Simulation summary

compound; space group; case; method; remark; result
LiPd4O5; P42/m; -; r²SCAN; -; net magnetic moment μ 0.00 μB per atom
Cr2Nb2C3; #12; -; r²SCAN; -; net magnetic moment μ 0.00 μB per atom
clinopyroxene zinc metasilicate; #15; -; G0W0 from r²SCAN (with r²SCAN's spin-orbit coupling added); -; "calculated G0W0+SOC direct band gap 6.86 eV; calculated G₀W₀+SOC gap difference Eg(direct) − Eg(fundamental) 0.23 eV"
YCa2C6; #12; -; r²SCAN; -; mean atomic volume 15.1 Å³ per atom
AlMg2AgTe4; #31; -; HSE06+D3; -; calculated bandgap energy 2.88 eV
Sn4InSb7; #156; -; r²SCAN+rVV10; -; "energy width of the hyperbolic regime 0.00 eV; chroma C* 4; color coordinate L* 76; CIELAB a* -2; b* -3; minimum principal-axis plasma energy ħω_p,min 0.51 eV"
MgNaSb; #129; -; r²SCAN+rVV10; -; net magnetic moment μ 0.00 μB per atom
SbCl2F; Pnma; -; HSE06+D3; -; ΔEf -1.42 eV atom⁻¹
trigonal GST-124; -; -; rev-vdW-DF2; -; mean atomic volume 31.1 Å³ per atom
Au4HfSc; #12; -; PBEsol; -; incompressibility 159 GPa
Ga2ScGe; #123; (101) slab; r²SCAN; -; surface energy σ 0.85 J m-2
PtRb6Ge2O2S6; #2; -; rev-vdW-DF2; -; ΔEf -1.19 eV atom⁻¹
Cd2HgRbTe3; #136; -; r²SCAN; -; ΔEf -0.63 eV atom⁻¹
BeZnSe2; #122; temperature: 300; r²SCAN+rVV10; -; "κL along the highest-κ direction at 300 K (r2SCAN, BTE) 18.82 W/(m K); directionally averaged lattice thermal conductivity κl at 300 K for a monoisotopic composition (Peierls–Boltzmann equation, r2SCAN) 20.02 W/(m K); 4-phonon to total scattering rate ratio for heat-carrying modes (phonon BTE, r2SCAN, 300 K) 8.1 %; cutoff MFP giving half of the total lattice thermal conductivity at 300 K by the BTE with the r2SCAN meta-GGA 176.7 nm; lattice contribution to the thermal conductivity along a at 300 K (Boltzmann transport, r2SCAN functional) 18.82 W/(m K); b-axis lattice thermal conductivity at 300 K from the Boltzmann transport equation with r2SCAN 18.82 W/(m K)"
AlFeGe; #107; (001) slab; r²SCAN; -; surface energy σ 1.31 J m-2
CaZn2As2; P-3m1; temperature: 300; r²SCAN; -; κL along c at 300 K (r2SCAN-BTE) 3.33 W/(m K)
Mn4RbO8; #12; -; r²SCAN; the magnetic order is undecided; net magnetic moment μ 0.38 μB per atom
ordered Ga0.5Al0.5I2; #33; -; r²SCAN; -; net magnetic moment μ 0.00 μB per atom
Y2Cu2Ge3; Cmcm; -; r²SCAN; -; "300 K resistivity of 8-nm-wide square nanowires from r2SCAN, corrected for spin-orbit interaction where applicable 47.9 μΩ-cm; electron Drude lifetime τD at T = 300 K from r2SCAN, with spin–orbit correction if any 15.6 fs; phonon-limited resistivity at 77 K from the Ziman formula (r2SCAN, including any spin-orbit correction) 5.89 μΩ-cm; r2SCAN plasma energy including any spin-orbit correction 2.95 eV; r2SCAN phonon-limited temperature coefficient of resistivity α at 300 K with any correction for spin-orbit coupling 0.360 % per K; maximum-to-minimum directional resistivity ratio 3.09"
Rb2Te2; #55; gap: HSE06, wavelength: 589, thickness: 500; HSE06 (with r²SCAN's spin-orbit coupling added); -; "calculated Eg^SOC 0.88 eV; calculated difference between the minimum direct and fundamental band gaps including spin–orbit coupling 0.09 eV"
AgLaSe2; #113; -; r²SCAN+rVV10; -; ΔEf -1.48 eV atom⁻¹
InZn3NS3; #160; temperature: 300, grain: 20; Boltzmann equation in r²SCAN+rVV10; -; "average κL at 300 K (BTE, r2SCAN) 28.54 W/(m K); minimum over directions of the lattice thermal conductivity κl at 300 K from r2SCAN Boltzmann transport 21.00 W/(m K); lattice thermal conductivity anisotropy ratio κ_max/κ_min at 300 K (BTE, r2SCAN) 1.54; ⟨Γ/ω⟩ (phonon BTE, r2SCAN, 300 K) 0.88 %; off-diagonal share of the lattice thermal conductivity at 300 K from r2SCAN Boltzmann transport 0.39 %; average κ_lat (r2SCAN+vdW, 300 K, grain size 20 nm) 4.36 W/(m K)"
Nb5Ba3O14N; #1; -; r²SCANh; -; net magnetic moment μ 0.00 μB per atom
SnTe3O8; #206; -; r²SCAN; -; "largest principal effective mass of holes 13.07 m₀; VB1–VB2 splitting at the VBM 0.03 eV; smallest energy separation to the next band among states near the valence band maximum 0.00 eV; absolute VBM offset between spin channels 0.00 eV"